Calculated properties

According to HSE06 hybrid DFT, the (010) facet of monoclinic Nb2Sn2O7 (C2/m) (Sn termination above 2 O, from the bulk band edges) has a conduction band minimum below the vacuum level of 3.04 eV.
According to r2SCAN meta-GGA, the (10-11) facet of rhombohedral YRbO2 (R-3m) (a half layer of Rb termination above O, from the bulk band edges) has a conduction band minimum below the vacuum level of -1.04 eV.
At the r2SCAN meta-GGA level, the (100) facet of orthorhombic In2PbS4 (Pnma) (Pb termination above S, from the bulk band edges) shows a conduction band minimum below the vacuum level of 3.69 eV.
According to r2SCAN meta-GGA, the (010) facet of monoclinic TmP5 (P2_1/m) (TmP termination above P, from the bulk band edges) (remark: 4f levels left out) has a conduction band minimum below the vacuum level of 4.18 eV.
According to r²SCAN+U, the (100) facet of orthorhombic CoBaF5 (P2_12_12_1) (F termination above F (out of CoF), Ba, Co (out of CoF) and F, from the bulk band edges) has a conduction band minimum below the vacuum level of 5.56 eV.
At the r2SCAN meta-GGA level, the (10-11) facet of hexagonal MnCa6N5 (P6_3/mcm) (N termination above Ca and MnN, from the bulk band edges) shows a conduction band minimum below the vacuum level of 1.39 eV.
At the r²SCAN+rVV10 level, the (001) surface of Sb4Se3S3 (P21/m) (ending in Se over Sb and S, from the bulk band edges) shows a conduction band minimum below the vacuum level of 4.25 eV.
According to r²SCAN+rVV10, the (10-11) facet of trigonal Mg2BaP2 (P-3m1) (Mg termination above P, from the bulk band edges) has a conduction band minimum below the vacuum level of 2.32 eV.
At the r²SCAN+rVV10 level, the (0001) facet of hexagonal MoSe2 (P-6m2) (Se termination above Mo, from the bulk band edges) shows a conduction band minimum below the vacuum level of 4.09 eV.
At the HSE06 hybrid DFT level, the (121) facet of orthorhombic AlLuO3 (Imma) (2 O termination above O, from the bulk band edges) shows a conduction band minimum below the vacuum level of 1.54 eV.
At the HSE06 hybrid DFT level, the (11-1) facet of monoclinic WSrBa2O6 (C2/m) (O termination above SrWO2, from the bulk band edges) shows a conduction band minimum below the vacuum level of 1.88 eV.
According to r²SCAN+rVV10, the (001) facet of orthorhombic Tl3PS4 (Pnma) (S termination above 2 Tl, from the bulk band edges) has a conduction band minimum below the vacuum level of 2.88 eV.
At the r²SCAN+rVV10 level, the (001) surface of Ag2Al2Te3S (C2) (ending in Te over Al, from the bulk band edges) shows a conduction band minimum below the vacuum level of 3.91 eV.
At the HSE06 hybrid DFT level, the (110) facet of monoclinic C6H18N2O6S2Zn (C2/c) (H termination above C, O (out of HO), H (out of HO), Zn and S, from the bulk band edges) shows a conduction band minimum below the vacuum level of 0.67 eV.
According to HSE06 hybrid DFT, the (11-1) facet of monoclinic WYN3 (C2/c) (W termination above YN, from the bulk band edges) has a conduction band minimum below the vacuum level of 0.52 eV.
At the r2SCAN meta-GGA level, the (110) facet of cubic Tm2O3 (Ia-3) (Tm termination above 3 O, from the bulk band edges) (remark: 4f levels left out) shows a conduction band minimum below the vacuum level of 0.65 eV.
At the r²SCAN+rVV10 level, the (012) facet of monoclinic FeBa12Si3S20 (Pm) (2 Ba termination above 2 S, Ba2S2, 4 S, 2 Ba, Si2S2 and SiS2, from the bulk band edges) shows a conduction band minimum below the vacuum level of 3.79 eV.
At the HSE06 hybrid DFT level, the (111) facet of monoclinic Ca5SrO6 (C2/m) (SrCaO2 termination above Ca2O2, from the bulk band edges) shows a conduction band minimum below the vacuum level of -0.60 eV.
At the r²SCAN+rVV10 level, the (210) facet of pyrite-type MgTe2 (a half layer of Mg termination above Te, from the bulk band edges) shows a conduction band minimum below the vacuum level of 4.10 eV.
According to HSE06 hybrid DFT, the (11-1) facet of monoclinic PtP2O7 (P2_1/c) (O termination above O (out of 3 O), O, P, PO2, O, 2 O (out of 3 O) and O, from the bulk band edges) has a conduction band minimum below the vacuum level of 7.59 eV.
At the HSE06 hybrid DFT level, the (10-10) facet of hexagonal GaMnLa3S7 (P6_3) (a half layer of Mn termination above S, from the bulk band edges) shows a conduction band minimum below the vacuum level of 2.36 eV.
According to r2SCAN meta-GGA, the (102) facet of tetragonal CuLaOS (P4/nmm) (CuO termination above LaS, from the bulk band edges) has a conduction band minimum below the vacuum level of 1.95 eV.
According to HSE06 hybrid DFT, the (111) facet of orthorhombic Cs2P3 (Fmmm) (Cs termination above P, Cs and P, from the bulk band edges) has a conduction band minimum below the vacuum level of 1.32 eV.
According to r2SCAN meta-GGA, the (01-12) surface of CoAuS2 (R-3m) (ending in S over CoAu, from the bulk band edges) has a conduction band minimum below the vacuum level of 5.07 eV.
At the r2SCAN meta-GGA level, the (101) facet of chalcopyrite SnBeAs2 (As termination above Sn, from the bulk band edges) shows a conduction band minimum below the vacuum level of 3.76 eV.
According to r²SCAN+rVV10, the (100) facet of tetragonal GaTlTe2 (I4/mcm) (Te termination above TlGa, from the bulk band edges) has a conduction band minimum below the vacuum level of 4.71 eV.
According to HSE06 hybrid DFT, the (101) facet of tetragonal Bi2Sr4O (I4/mmm) (Sr termination above Bi, from the bulk band edges) has a conduction band minimum below the vacuum level of 1.49 eV.
According to HSE06 hybrid DFT, the (110) facet of tetragonal Ba9Ge4O (I4/m) (Ba termination above Ge, from the bulk band edges) has a conduction band minimum below the vacuum level of 1.73 eV.
At the HSE06 hybrid DFT level, the (001) facet of monoclinic C4H8K2N4NiO10 (P2_1/c) (H (out of H2ON) termination above HO, a half layer of O, a half layer of O, N, K, HON (out of H2ON) and C, from the bulk band edges) shows a conduction band minimum below the vacuum level of 2.04 eV.
At the HSE06 hybrid DFT level, the (11-1) facet of monoclinic BaSb2F8 (C2/m) (F termination above 2 F, from the bulk band edges) shows a conduction band minimum below the vacuum level of 1.98 eV.
At the HSE06 hybrid DFT level, the (010) facet of monoclinic Ru2SrBa3O9 (C2/c) (2 Ba (out of Ba2Ru2) termination above 2 O, 2 O, 2 Ru (out of Ba2Ru2) and 4 O, from the bulk band edges) shows a conduction band minimum below the vacuum level of 1.52 eV.
According to r2SCAN meta-GGA, the (001) facet of inverse spinel SnZn2O4 (Imma) (Sn2O4 termination above Zn, from the bulk band edges) has a conduction band minimum below the vacuum level of 4.22 eV. Experiment gives SnZn2O4 (Fd-3m) an electron affinity of 4.1 eV.